Calculated properties

## Ti2NbAl3 (Cmmm, #65)
OFR2 results
volume: 16 Å³ per atom